First-principles data

Al3RhSc4 in Im-3m, No. 229, spin-orbit: if heavy / r2SCAN with the coupling to phonons / electronic heat capacity coefficient calculated with r2SCAN, after any correction for spin-orbit interaction: 4.28 mJ/(mol K²)
Cu3GeSe4 in I-42m, No. 121 / r2SCAN with the coupling to phonons / electronic heat capacity coefficient calculated with r2SCAN, after any correction for spin-orbit interaction: 13.52 mJ/(mol K²)
Mo5B6 in Cmmm / r2SCAN with the coupling to phonons / electronic heat capacity coefficient calculated with r2SCAN, after any correction for spin-orbit interaction: 17.70 mJ/(mol K²)
BiIn4Se3 in I4/mmm, No. 139 / Eliashberg theory (on r2SCAN's linear response, with PBEsol's spin-orbit correction) / electronic heat capacity coefficient calculated with r2SCAN, after any correction for spin-orbit interaction: 13.45 mJ/(mol K²) / r2SCAN superconducting critical temperature from the anisotropic Eliashberg equations with any spin–orbit coupling (SOC) correction applied: 5.5 K / electron-phonon coupling strength: 0.97 / isotropic Eliashberg Tc: 5.4 K / r2SCAN Fermi-surface spread of the superconducting gap Δk, including any spin-orbit correction: 24 % / intrinsic London penetration depth from r²SCAN, with any correction for spin-orbit coupling: 55 nm
HfTi2N in Cmmm / Eliashberg theory (on r2SCAN's linear response, with PBEsol's spin-orbit correction) / electronic heat capacity coefficient calculated with r2SCAN, after any correction for spin-orbit interaction: 4.58 mJ/(mol K²) / r2SCAN superconducting critical temperature from the anisotropic Eliashberg equations with any spin–orbit coupling (SOC) correction applied: 0.0 K / electron-phonon coupling strength: 0.24 / isotropic Eliashberg Tc: 0.0 K / λ⟨ω²⟩ (r2SCAN, with any SOC correction): 318 meV² / logarithmic average phonon frequency ω_log in r2SCAN, including any spin-orbit correction: 26.4 meV
Bi3Sc4Te in Cmmm, No. 65 / Eliashberg theory (on r2SCAN's linear response, with PBEsol's spin-orbit correction) / electronic heat capacity coefficient calculated with r2SCAN, after any correction for spin-orbit interaction: 8.06 mJ/(mol K²) / r2SCAN superconducting critical temperature from the anisotropic Eliashberg equations with any spin–orbit coupling (SOC) correction applied: 0.0 K / electron-phonon coupling strength: 0.20 / isotropic Eliashberg Tc: 0.0 K / λ⟨ω²⟩ (r2SCAN, with any SOC correction): 68 meV² / logarithmic average phonon frequency ω_log in r2SCAN, including any spin-orbit correction: 15.8 meV
TaNi5Cu2 in I4/mmm / Eliashberg theory (on r2SCAN's linear response, with PBEsol's spin-orbit correction) / electronic heat capacity coefficient calculated with r2SCAN, after any correction for spin-orbit interaction: 8.98 mJ/(mol K²) / r2SCAN superconducting critical temperature from the anisotropic Eliashberg equations with any spin–orbit coupling (SOC) correction applied: 0.0 K / electron-phonon coupling strength: 0.15 / isotropic Eliashberg Tc: 0.0 K / λ⟨ω²⟩ (r2SCAN, with any SOC correction): 73 meV² / logarithmic average phonon frequency ω_log in r2SCAN, including any spin-orbit correction: 19.9 meV
HfZr3C4 in Pm-3m / Eliashberg theory (on r2SCAN's linear response, with PBEsol's spin-orbit correction) / electronic heat capacity coefficient calculated with r2SCAN, after any correction for spin-orbit interaction: 2.25 mJ/(mol K²) / r2SCAN superconducting critical temperature from the anisotropic Eliashberg equations with any spin–orbit coupling (SOC) correction applied: 0.0 K / electron-phonon coupling strength: 0.17 / isotropic Eliashberg Tc (r2SCAN, SOC-corrected where applicable): 0.0 K / λ⟨ω²⟩ (r2SCAN, with any SOC correction): 437 meV² / logarithmic average phonon frequency ω_log: 41.1 meV
CaHg3 in P6_3/mmc, No. 194 / Eliashberg theory (on r2SCAN's linear response, with PBEsol's spin-orbit correction) / electronic heat capacity coefficient calculated with r2SCAN, after any correction for spin-orbit interaction: 6.68 mJ/(mol K²) / r2SCAN superconducting critical temperature from the anisotropic Eliashberg equations with any spin–orbit coupling (SOC) correction applied: 1.9 K / λep (r2SCAN, with any SOC correction): 0.77 / isotropic Eliashberg Tc (r2SCAN, SOC-corrected where applicable): 1.8 K / intrinsic London penetration depth from r²SCAN, with any correction for spin-orbit coupling: 52 nm / ξ_clean (r²SCAN, incl. spin-orbit coupling correction, if any): 317 nm
hafnium tritelluride (HfTe3) in P2_1/m, No. 11 / Eliashberg theory (on r2SCAN's linear response, with PBEsol's spin-orbit correction) / electronic heat capacity coefficient calculated with r2SCAN, after any correction for spin-orbit interaction: 5.09 mJ/(mol K²) / r2SCAN superconducting critical temperature from the anisotropic Eliashberg equations with any spin–orbit coupling (SOC) correction applied: 3.8 K / electron-phonon coupling strength: 0.60 / isotropic Eliashberg Tc: 1.6 K / intrinsic London penetration depth from r²SCAN, with any correction for spin-orbit coupling: 83 nm / ξ_clean (r²SCAN, incl. spin-orbit coupling correction, if any): 292 nm
Hf2Pd3Zn in P4mm, No. 99 / Eliashberg theory (on r2SCAN's linear response, with PBEsol's spin-orbit correction) / electronic heat capacity coefficient calculated with r2SCAN, after any correction for spin-orbit interaction: 6.90 mJ/(mol K²) / r2SCAN superconducting critical temperature from the anisotropic Eliashberg equations with any spin–orbit coupling (SOC) correction applied: 0.3 K / λep (r2SCAN, with any SOC correction): 0.34 / isotropic Eliashberg Tc (r2SCAN, SOC-corrected where applicable): 0.0 K / λ⟨ω²⟩: 59.9 meV² / logarithmic average phonon frequency ω_log in r2SCAN, including any spin-orbit correction: 10.6 meV
Sr3BiO in Pm-3m / Eliashberg theory (on r2SCAN's linear response, with PBEsol's spin-orbit correction) / electronic heat capacity coefficient calculated with r2SCAN, after any correction for spin-orbit interaction: 8.79 mJ/(mol K²) / r2SCAN superconducting critical temperature from the anisotropic Eliashberg equations with any spin–orbit coupling (SOC) correction applied: 0.3 K / electron-phonon coupling strength: 0.40 / isotropic Eliashberg Tc: 0.2 K / intrinsic London penetration depth from r²SCAN, with any correction for spin-orbit coupling: 65 nm / ξ_clean (r²SCAN, incl. spin-orbit coupling correction, if any): 2681 nm